| compound | space group | system | method | result |
|---|---|---|---|---|
| Sr$_2$PtPd | #225 | - | r²SCAN | isotropic Poisson ratio (VRH) 0.308; polycrystalline longitudinal sound velocity 3.331 km/s; aggregate shear-wave velocity V$_S$ 1.754 km/s; Θ$_D$ (elastic) 199.9 K |
| TiVCr$_4$ | #216 | - | GGA-PBEsol | isotropic Poisson ratio (VRH) 0.337; polycrystalline longitudinal sound velocity 7.113 km/s; aggregate shear-wave velocity V$_S$ 3.527 km/s; Θ$_D$ (elastic) 507.2 K |
| Ta3MnS8 | R-3m | - | rVV10 | isotropic Poisson ratio (VRH) 0.282 |
| AuSnIn$_2$ | #6 | - | GGA-PBEsol | isotropic Poisson ratio (VRH) 0.400; polycrystalline longitudinal sound velocity 2.877 km/s; aggregate shear-wave velocity V$_S$ 1.174 km/s; Θ$_D$ (elastic) 136.7 K |
| LaYPtCu | #38 | - | GGA-PBEsol | isotropic Poisson ratio (VRH) 0.370; polycrystalline longitudinal sound velocity 3.545 km/s; aggregate shear-wave velocity V$_S$ 1.609 km/s; Θ$_D$ (elastic) 190.8 K |
| Ti$_3$MgC | #221 | - | DFT-LDA | isotropic Poisson ratio (VRH) 0.211; polycrystalline longitudinal sound velocity 8.431 km/s; aggregate shear-wave velocity V$_S$ 5.102 km/s; Θ$_D$ (elastic) 686.5 K |
| MgPtPdGa | Pmmm | - | GGA-PBEsol | isotropic Poisson ratio (VRH) 0.338; polycrystalline longitudinal sound velocity 4.525 km/s; aggregate shear-wave velocity V$_S$ 2.241 km/s; Θ$_D$ (elastic) 305.3 K |
| K2ZrTeO6 | Fm-3m | - | GGA-PBEsol | isotropic Poisson ratio (VRH) 0.227; polycrystalline longitudinal sound velocity 7.852 km/s; aggregate shear-wave velocity V$_S$ 4.668 km/s; Θ$_D$ (elastic) 654.4 K |
| RuTe$_2$ | #205 | at 3 GPa | DFT-LDA | isotropic Poisson ratio (VRH) 0.264; polycrystalline longitudinal sound velocity 5.336 km/s; aggregate shear-wave velocity V$_S$ 3.022 km/s; Θ$_D$ (elastic) 363.3 K |
| Fr$_2$KYCl$_6$ | #225 | - | GGA-PBEsol | isotropic Poisson ratio (VRH) 0.322; polycrystalline longitudinal sound velocity 2.708 km/s; aggregate shear-wave velocity V$_S$ 1.389 km/s; Θ$_D$ (elastic) 142.5 K |
| NbTaWMo | #35 | - | GGA-PBEsol | isotropic Poisson ratio (VRH) 0.341; polycrystalline longitudinal sound velocity 5.092 km/s; aggregate shear-wave velocity V$_S$ 2.499 km/s; Θ$_D$ (elastic) 329.0 K |
| Ta$_3$As | #223 | - | BEEF-vdW | isotropic Poisson ratio (VRH) 0.300; polycrystalline longitudinal sound velocity 4.545 km/s; aggregate shear-wave velocity V$_S$ 2.430 km/s; Θ$_D$ (elastic) 313.0 K |
| LiMoOsAl | F-43m | - | HSE | isotropic Poisson ratio (VRH) 0.285; polycrystalline longitudinal sound velocity 5.994 km/s; aggregate shear-wave velocity V$_S$ 3.285 km/s; Θ$_D$ (elastic) 457.1 K |
| TiTa$_2$Ru | #71 | - | GGA-PBEsol | isotropic Poisson ratio (VRH) 0.298; polycrystalline longitudinal sound velocity 5.133 km/s; aggregate shear-wave velocity V$_S$ 2.751 km/s; Θ$_D$ (elastic) 363.0 K |
| BaSrYAsO$_6$ | #216 | - | GGA-PBEsol | isotropic Poisson ratio (VRH) 0.275; polycrystalline longitudinal sound velocity 6.545 km/s; aggregate shear-wave velocity V$_S$ 3.646 km/s; Θ$_D$ (elastic) 511.0 K |
| Sr3AlO | Pm-3m | - | GGA-PBEsol | isotropic Poisson ratio (VRH) 0.306; polycrystalline longitudinal sound velocity 4.244 km/s; aggregate shear-wave velocity V$_S$ 2.244 km/s; Θ$_D$ (elastic) 250.0 K |